DFT results

r²SCAN+rVV10 gives magnesium and tin co-doped AlN, rocksalt phase, at 25% and 25% of the cation sites, respectively (stress-free, one quasi-random Al24Mg12Sn12N48 cell) a CN_eff(Al) of 5.7, a mean Al bond length of 2.069 Å, a CN_eff(Sn) of 5.9, a mean Sn bond length of 2.152 Å, a CN_eff(Mg) of 5.8 and a mean Mg bond length of 2.184 Å. r²SCAN+rVV10 predicts that rock salt AlN with Ga on 12.5% of the cation sites and La on 12.5% of the cation sites (stress-free, one quasi-random Al36Ga6La6N48 cell) has a CN_eff(Al) of 4.7, a mean Al bond length of 1.988 Å, a CN_eff(La) of 5.8, a mean La bond length of 2.459 Å, a CN_eff(Ga) of 4.6 and a mean Ga bond length of 2.051 Å. r²SCAN+rVV10 predicts that layered hexagonal AlN alloyed with Mg and Ge (8.33% and 8.33% of the cation sublattice, respectively), flat layers imposed (stress-free, one quasi-random Al40Mg4Ge4N48 cell) has a CN_eff(Al) of 4.6, a mean Al bond length of 1.947 Å, a CN_eff(Mg) of 4.8, a mean Mg bond length of 2.062 Å, a CN_eff(Ge) of 4.7 and a mean Ge bond length of 1.929 Å. r²SCAN+rVV10 gives rs-Al₀.₇₅Sc₀.₂₅N doped with 8.33 cation% Si and 8.33 anion% C (stress-free, one quasi-random Al32Sc12Si4C4N44 cell) a CN_eff(Al) of 5.8, a mean Al bond length of 2.055 Å, a CN_eff(Sc) of 5.8, a mean Sc bond length of 2.167 Å, a CN_eff(Si) of 4.5 and a mean Si bond length of 1.891 Å. r²SCAN+rVV10 gives calcium and germanium co-doped AlN, rocksalt phase, at 4.17% and 4.17% of the cation sites, respectively (stress-free, one quasi-random Al44Ca2Ge2N48 cell) a CN_eff(Al) of 5.9, a mean Al bond length of 2.029 Å, a CN_eff(Ge) of 6.0, a mean Ge bond length of 2.020 Å, a CN_eff(Ca) of 6.0 and a mean Ca bond length of 2.213 Å. r²SCAN+rVV10 gives Pbcn-phase HfO₂ with Al and P substituting 3.12% and 3.12% of the cations, respectively (stress-free, one quasi-random Hf30AlPO64 cell) a CN_eff(Al) of 5.9, a mean Al bond length of 1.941 Å, a CN_eff(Hf) of 5.8, a mean Hf bond length of 2.077 Å, a CN_eff(P) of 5.7 and a mean P bond length of 1.745 Å.